Compound; Symmetry; Functional; Energy of formation [eV/atom]
Tl2CeAg2Te4; C2/m; r2SCAN+rVV10; -0.67
CuMnWO6; P42nm; r2SCAN+U; -1.71
Zr3Pd4Bi4; Pm; r2SCAN meta-GGA; -0.49
NaSrLaF6; P3; r2SCAN meta-GGA; -4.09
Na2LiCoF6; I4/m; r2SCAN+U; -2.72
MgNiGa4; Cmcm; r2SCAN meta-GGA; -0.22
BaIn2Ga4; Immm; r2SCAN meta-GGA; -0.33
K4Mg2SnGe; Amm2; r2SCAN meta-GGA; -0.20
Y8FeGa2; C2/m; r2SCAN meta-GGA; -0.19
CaY2Si2; P4/mbm; r2SCAN meta-GGA; -0.72
Ag3MnI2F6; C2/m; r2SCAN+U; -1.52
RhH2F6; C2/c; r2SCAN+rVV10; -1.62
RbTl2GaF6; P21/c; r2SCAN meta-GGA; -2.59
Cu2Zn3Al; Fddd; r2SCAN meta-GGA; -0.07
BaUNi2As2; P-3m1; r2SCAN meta-GGA; -0.88
K2Tl2ZnF6; C2/m; r2SCAN meta-GGA; -2.44
C20H20N2O8Zn; P-1; r2SCAN+rVV10; -0.37
Ba3In3Al; C2/m; r2SCAN meta-GGA; -0.51
Ta2NiSe4S2; C2/m; r2SCAN+rVV10; -0.84
Cr3Pt12In; P4/mmm; r2SCAN meta-GGA; -0.36
K2LiTl3I6; C2/m; r2SCAN+rVV10; -1.12
Ba3PI2; C2/m; r2SCAN+rVV10; -1.69
RbLaPo2; R-3m; r2SCAN+rVV10; -1.49
CsK3Sb2O5; Cm; r2SCAN meta-GGA; -1.65
AgCuCdCl4; Imma; r2SCAN meta-GGA; -0.89
Sc4AuC2Sb; P-6m2; r2SCAN meta-GGA; -0.79
Ca2LaBi5; I4/mmm; r2SCAN+rVV10; -0.73
Sr2CoTiO6; Fm-3m; r2SCAN+U; -2.66
Ti3CrCo2; P4/mmm; r2SCAN meta-GGA; -0.25
Ba2SiS; Cmcm; r2SCAN+rVV10; -1.46
Rh2Zn2B; P4/mbm; r2SCAN meta-GGA; -0.41
C7H8N2O; C2/c; r2SCAN+rVV10; -0.18